DFT results

PtIn2 [Fm-3m] by HSE03+SOC → calculated band gap 0.0 eV
MgCd2Sn [P4/mmm], at the lattice parameters of MgAg2Sn by SevenNet-l3i5 (machine-learned potential) → lowest zone-center optical phonon frequency (negative if imaginary) 65.87 cm⁻¹
Cu3Ag [I4/mmm] by r2SCAN → density 9.576 g/cm³, average nearest-neighbor distance 2.635 Å, lattice constant a 3.727 Å, cell parameter along the c axis 7.453 Å, ⟨d⟩ from the Ag site to its 12 NNs 2.635 Å
LiZrRhSi [F-43m] by BEEF-vdW → E_form -0.8 eV/atom
Ca2LaAgF8 [I4/mmm] by r2SCAN+D4 (remark: without LO-TO splitting) → top zone-centre optical mode 424 cm⁻¹
CaGaTaO5 [C2/c] by r2SCAN → E_form -2.9 eV/atom
Sc5Al3N8 [P4mm] by PBEsol → bulk modulus K 220 GPa
aluminium sulphide [C2/m], at the lattice parameters of Ga2S3 by rVV10 (remark: without LO-TO splitting) → top zone-centre optical mode 513 cm⁻¹
Tl3In2Cl2Br3 [Cm], +1.2% (001) biaxial strain by PBEsol → calculated Eg (direct) 1.423 eV
Ti4AuZn [P4/mmm] by PBEsol → C33 154.9 GPa, C44 111.0 GPa, isotropically averaged Drude plasma energy 3.099 eV, Drude ħω_p (ab-plane component) 3.211 eV, Drude plasma frequency for light polarized along c 2.861 eV, directionally averaged resistivity–mean free path product 15.44 10⁻¹⁶ Ω m²
YSn2N3 [P-3m1] by HSE06 → mean atomic volume 14 Å^3/atom
Ta3Ru [P4/mmm] by PBEsol (remark: without LO-TO splitting) → top zone-centre optical mode 199 cm⁻¹
TiIrAs [F-43m], at the lattice parameters of TiCoAs by PBEsol+DMFT → max. long-lived d moment (PM state) 0.047 μ_B, instantaneous d-shell moment (maximum over sites) 1.535 μ_B
SrClBr [R-3m], -0.5% (11-20) biaxial strain by r2SCAN → mean atomic volume 31 Å^3/atom
lautite (CuAsS) [Pnma] by PET-OMat-S (machine-learned potential) → lattice thermal conductivity at room temperature, averaged over x, y and z 6.116 W m⁻¹ K⁻¹, average κL at room temperature (isotopically pure) 6.144 W m⁻¹ K⁻¹
ScZnInO4 [Imma] by PBEsol → ε(0) 14